DFT results

When polar orthorhombic Hf0.5Zr0.5O2 (space group 29) with cation-site Pr at 6.25% and compensating O vacancies on 1.56% of the O sublattice (stress-free, one Hf15Zr15Pr2O63 SQS, most favourable unconstrained ferroelectric reversal path identified in a cell of 32 f.u.) is calculated with HSE06 on r2SCAN+rVV10 geometries (remark: not checked against measurements), the energy barrier for polarization reversal is 54.6 meV per formula unit.
We ran r²SCAN on wurtzite AlN with oxygen substituted on 6.25% of anion sites and a compensating cation-vacancy concentration of 2.08% of cation sites ((0001) film at -1% biaxial strain, Al47N45O3 cell, lowest unconstrained path found for polarization reversal in 48 formula units) (remark: not checked against measurements) and found that its energy barrier for polarization reversal is 84.2 meV per formula unit.
When beryllium- and titanium-codoped wurtzite AlN, with 25% and 25% of cation sites occupied, respectively (stress-free, one Al24Be12Ti12N48 SQS, most favourable unconstrained ferroelectric reversal path identified in a cell of 48 f.u.) is calculated with r²SCAN (remark: not checked against measurements), the energy barrier for polarization reversal is 49.1 meV per formula unit.
We ran r²SCAN on polar orthorhombic Hf0.75Zr0.25O2 (space group 29) with cation-site Mg at 3.12% and compensating O vacancies on 1.56% of the O sublattice (all stresses relaxed to zero, one SQS model Hf23Zr8MgO63, homogeneous (not domain-wall) switching with polar and spacer layers swapped) (remark: not checked against measurements; another path to the same state is lower) and found that its energy barrier for polarization reversal is 73.7 meV per formula unit.
When zinc- and titanium-codoped wurtzite AlN, with 8.33% and 8.33% of cation sites occupied, respectively ((0001) film, 0% biaxial strain, Al40Zn4Ti4N48 SQS cell, homogeneous polarization switching via the h-BN-like structure) is calculated with r²SCAN (remark: not checked against measurements), the energy barrier for polarization reversal is 361.5 meV per formula unit, the energy of the polarization-reversed state with respect to the starting state, for a fixed dopant arrangement is 3.8 meV per formula unit and the P_sp (half the switching charge along c) is 130.4 μC/cm².
When wurtzite AlN with Y on 8.33% of the cation sites, with the dopants filling adjacent basal planes in turn (stress-free, Al44Y4N48 cell, lowest unconstrained path found for polarization reversal in 48 formula units) is calculated with HSE06 on r2SCAN+rVV10 geometries (remark: not checked against measurements), the energy barrier for polarization reversal is 79.2 meV per formula unit.
When ZrO2:Ce (Pca2₁, Ce on 12.5% of cation sites) ((111) epitaxial film, +2% biaxial strain, alloy modeled by one Zr28Ce4O64 SQS, polarization reversal of 32 formula units along the lowest path found without constraints) is calculated with DFT-LDA (remark: not checked against measurements; its saddle is one of uniform reversal), the energy barrier for polarization reversal is 8.0 meV per formula unit.
We ran GGA-PBEsol on polar orthorhombic ZrO2 (space group 29) with cation-site Lu at 6.25% and compensating O vacancies on 1.56% of the O sublattice ((111) film, -2% biaxial strain, Zr30Lu2O63 SQS cell, homogeneous polarization switching via Pbcm with O crossing the cation planes) (remark: not checked against measurements) and found that its energy barrier for polarization reversal is 127.4 meV per formula unit, its energy of the polarization-reversed state with respect to the starting state, for a fixed dopant arrangement is 7.0 meV per formula unit and its P_sp (half the switching charge along c) is 65.8 μC/cm².